First-principles data

Calculations on MgMnO2 (C2/c) with PBE+U yield a volume of 11 Å³/atom. With DFT-HSE06, we obtain for AlInP2 (Pna2_1) a computed least direct gap of 2.53 eV. As measured, Al0.5In0.5P (alloy, F-43m) has a smallest direct gap of 2.61 eV (film, 6e+17 carriers per cm³, p-type cladding layer in laser structure, photoreflectance). With DFT-HSE06, we obtain for AlCs2CuP2 (P4_2/m) a computed least direct gap of 2.16 eV and a density of 3.91 g/cm³. With DFT-PBE, we obtain for Rh3Y (Pm-3m) a formation energy of -0.5 eV/atom. Calculations on titanium difluoride (Fm-3m) with DFT-r2SCAN yield a magnetic moment of 0.0 μB/atom. Calculations on Nb5Pt6Sn6 (C222) with DFT-PBE yield a formation energy of -0.5 eV/atom. With DFT-r2SCAN, we obtain for F8Pd3 (C2/m) a spin polarisation of a current along its best direction of 0.0 %, a largest altermagnetic splitting of 0.00 eV and a mean altermagnetic splitting of 0.000 eV. With DFT-r2SCAN, we obtain for strontium metaborate (Pbcn) a density of 3.34 g/cm³, an energy above competing phases of 7 meV/atom and a cohesive energy of 6.56 eV/atom. With DFT-r2SCAN, we obtain for AlNaO4Ti (P-6) a volume of 10 Å³/atom. Calculations on F2LiSY (Cmcm) with DFT-r2SCAN yield a formation energy of -3.3 eV/atom. Calculations on GaAsO3 (R-3) with r2SCAN+rVV10 yield a bulk modulus of 52 GPa. Calculations on K3Se8Sr2Y3 (Pm) with DFT-HSE06 yield a computed band gap of 2.1 eV. Calculations on Cs2NaTaTe4 (C2) with r2SCAN+rVV10 yield a formation energy of -0.9 eV/atom. With DFT-r2SCAN, we obtain for CsO8P2Ru (C2/m) a magnetic moment of 0.0 μB/atom. Calculations on HK3O2 (R3c) (start: HSE06) with GW (G₀W₀@HSE06) yield a computed band gap of 4.5 eV. With r2SCAN+rVV10, we obtain for Ag3CsTe2 (P-1) (no spin) a bulk modulus of 30 GPa.